At the r2SCAN+rVV10 level, ordered Ba₀.₅Sr₀.₅Te (P4/mmm) shows a bulk modulus of 34 GPa. At the r²SCAN level, MnRh₂Zn₆ (C2/m) shows a volume per atom of 14 Å^3/atom. At the r²SCAN level, Ag₅ZnSn (P4/mmm) shows a ρλ product along the least favorable axis of 12.4 ×10⁻¹⁶ Ω m². At the r²SCAN level, YNi4Al (Cmmm) shows an unscreened plasma frequency of 3.94 eV, an rms band velocity at the Fermi level of 4.09 ×10⁵ m/s, a ρ·λ of 14.0 ×10⁻¹⁶ Ω m², a minimum plasma frequency of 3.82 eV, an ωp,max of 4.10 eV and a ρλ product along the best axis of 13.0 ×10⁻¹⁶ Ω m².